MnCo4Ni in P2/m | vdW-DF-cx | average DOS within approximately ±0.2 eV of the Fermi level 1.129 states/eV per atom | spin polarization P close to the Fermi level -39.34 % | highest spin moment of any atom 2.875 μ_B
W9Nb2 in C2/m | r²SCAN | mean atomic volume 16 Å³/atom
ZrTiFe2Ir2Si2 in P-4m2 | PET-OMat-S (machine-learned potential) | formation energy from the elements -0.6 eV/atom
Cu2CdGeS3Se in Cm | PET-OMat-S (machine-learned potential) | incompressibility 65 GPa
Sr2AgBi in P4/mmm, initial space group P4/mmm, form 2 | r²SCAN | formation energy from the elements -0.7 eV/atom
LaV2O6 in C2/m, +3% biaxial strain parallel to (010) | vdW-DF2 | magnetic moment per atom 0.1 μ_B/atom
AgCu in R-3m, +1.5% strain along [0001], no Poisson relaxation | r²SCAN+rVV10 | average DOS within approximately ±0.2 eV of the Fermi level 0.275 states/eV per atom | average Fermi velocity 12.80 10⁵ m/s
PtLi7 in Fm-3m, +3% biaxial strain parallel to (001) | MS-B86bl | elastic strain energy 1.749 meV per atom | average in-plane stress (tensile positive) 0.329 GPa
MnFe in Cmmm, -1.2% biaxial strain in the (010) plane | MEAM (force field) | mean atomic volume 12 Å³/atom
Mn4Ni5 in I4/mmm | GGA-PBEsol (remark: not the ground state) | lowest zone-centre optic mode frequency (negative when imaginary) 162.9 1/cm
Sn3GeO8 in Pmmm | HSE06@PBE | calculated band-gap energy 2.6 eV
HfCo2Al5 in I4/mmm | GGA-PBEsol | mean atomic volume 14 Å³/atom